First-principles data

Calculations on a neutral K vacancy in KCdFCl2 (P21/m) (30-atom cell) with HISS (remark: doubtful: the k-mesh, or the interpolation on it, may be too coarse) yield a calculated width of the largest electronic gap close to EF of 5.755 eV, a calculated gap between the highest occupied and lowest unoccupied levels of 0.175 eV and a maximum local spin moment of 0.435 Bohr magnetons.

With HSE06, we obtain for Sb at the Ta position in a sheet of TaW2S4Se2 (1 in 5) (remark: doubtful) a WF of 5.34 eV.

Calculations on AlIn3PAsSb2 (No. 38) with r2SCAN yield a B0 of 55 GPa.

Calculations on neutral antisite Al on the Cu sublattice in HfZrPd2Cu2Al2 (No. 115) (32-atom cell) with r2SCAN yield an average nearest-neighbor outward relaxation at the defect site of 0.067 Å and a maximum atomic displacement in the host lattice of 0.093 Å.